Simulation summary

DFT-r2SCAN predicts that Ti substituting for Ni at the (110) twin boundary in MnP-type NiSi (most stable site, one solute atom per 0.68 nm²) has a shortest Ti-Si distance from the solute of 2.42 Å, a shortest Ti-Ni distance from the solute of 2.52 Å, a Bader charge on the Ti solute atom of 1.28 e and a site volume of the Ti solute from Voronoi tessellation of 12.8 Å³.

DFT-r2SCAN predicts that Ti_Si at the (112)[1-10] symmetric tilt grain boundary in C11b MoSi2 (most stable solute configuration, Γ = 1/0.82 atoms/nm²) has a shortest Ti-Si distance from the solute of 2.55 Å, a shortest Ti-Mo distance from the solute of 2.70 Å, a Bader charge on the Ti solute atom of 1.34 e and a site volume of the Ti solute from Voronoi tessellation of 17.1 Å³.